## a-Ga2O3, reaction Ga-O + HF → Ga-F + H-O of one molecule with one Ga-O bond, at one 2.01 Å bond picked as typical, with the attacked Ga bonded to 6 O, and the leaving O to 3 Ga at angles of 107° and 131° to the bond
PBE0-D3(BJ) on r2SCAN+rVV10 geometries results
remark: the same calculation in r2SCAN+rVV10 missed its lab check on reaction energies; a learned potential made the glass; other bonds change too; the search is unsure in glasses with a metal; the molecule falls apart with no barrier; the attacked bond doesn't fully break
energy of the product minus that of the free molecule plus the empty glass: -0.20 eV

## reaction RuO(EtCp)* → RuO* + (EtCp)* on Ru(10-11)
optB88-vdW//rev-vdW-DF2 results
remark: this method puts whole depositions too far uphill
ΔE_rxn (species adsorbed separately): -0.15 eV

## decomposition of adsorbed Ir(CH2CHCH2)3 to adsorbed Ir(CH2CHCH2)2 and adsorbed CH2CHCH2 on the Ir(100) surface
rev-vdW-DF2 results
remark: this method puts whole depositions too far uphill
ΔE_rxn (species adsorbed separately): -4.16 eV

## hydroxylated ZrO2(-111) of the monoclinic phase, with 4.5 bridging OH groups per nm², reaction O-H* + Ti(OiPr)4 → O-Ti(OiPr)3* + iPrOH (first ligand exchange), 1.33 nm² cell
rev-vdW-DF2//r2SCAN+rVV10 results
remark: not checked against measurements
net energy change from isolated reactants to isolated products: -2.36 eV
energy of reaction ΔEr at the most favourable site studied (reactants and products both separated): -2.44 eV
relative energy of the adsorbed product state before desorption (separated reactants = 0): -2.18 eV
energy of desorption of the volatile reaction product: -0.18 eV